crystal  space group  system  theory  remark  E_f [eV]
GeSi3  R-3m  neutral Si vacancy (next to 4 Si), 32-atom cell, Ge-rich  PBE  -  3.10
SnSi5Ge6  P3m1  neutral Ge vacancy (site 4 of 6), 36-atom cell, from the pure elements  revTPSS  doubtful: it includes the strain energy of another functional's geometry  2.69
In₃P₂As  P3m1  neutral arsenic-on-indium antisite defect (next to 3 As and 1 P), 24-atom cell, from the pure elements  PBE  doubtful: it includes the strain energy of another functional's geometry  1.60
TiMoRh3Co3  P4mm  neutral Mo vacancy, 32-atom cell, from the pure elements  r2SCAN  doubtful: it includes the strain energy of another functional's geometry  1.47
TiSnSe₄  P3̄m1  neutral hydrogen in an interstitial position, 24-atom cell, from the pure elements  SevenNet-l3i5 (machine-learned potential)  doubtful: it includes the strain energy of another functional's geometry  0.93
PbSnO₂  I4̄m2  neutral lead vacancy, 32-atom cell, from the pure elements  PBE  doubtful: it includes the strain energy of another functional's geometry  2.39
Ga₂AlAs₃  P2₁  neutral gallium-on-aluminum antisite defect, 24-atom cell, from the pure elements  r2SCAN+D3(BJ)  doubtful: it includes the strain energy of another functional's geometry  0.33
ZrTe5  -  neutral Zr vacancy in a sheet, 36-atom cell, Zr-rich  r2SCAN  doubtful: it includes the strain energy of another functional's geometry  5.24
Pb₃Ti₂SnO₉  Pm  neutral oxygen vacancy (site 5 of 9), 30-atom cell, from the pure elements  vdW-DF-C09  doubtful: it includes the strain energy of another functional's geometry  5.38
Hg8S3Se3Te2  P3m1  neutral Hg vacancy (site 8 of 8), 48-atom cell, from the pure elements  LDA  -  1.66
MgZnO2  P3m1  neutral Mg vacancy (site 3 of 3), 48-atom cell, from the pure elements  PBEsol  -  8.28
NbWMoSi₆  Fmm2  neutral silicon vacancy (next to 1 Mo, 1 Nb, 5 Si and 3 W), 27-atom cell, from the pure elements  PBEsol  -  3.29
Mo2S2TeSe  P3m1  neutral Mo-on-Se antisite (site 2 of 2), 36-atom cell, from the pure elements  MACE-MPA-0 (machine-learned potential)  doubtful: it includes the strain energy of another functional's geometry  3.84
ordered Sn₀.₂Si₀.₈C  R3m  neutral carbon-on-silicon antisite defect (site 4 of 4), 30-atom cell, from the pure elements  r2SCAN  doubtful: it includes the strain energy of another functional's geometry  4.41
ordered Sc₀.₅In₀.₅N  R3̄m  neutral scandium-on-indium antisite defect, 32-atom cell, from the pure elements  PBE  -  -4.22
Zn6SSe5  P3m1  neutral Se vacancy (site 5 of 5), 36-atom cell, from the pure elements  PBE+D3(BJ)  doubtful: it includes the strain energy of another functional's geometry  3.31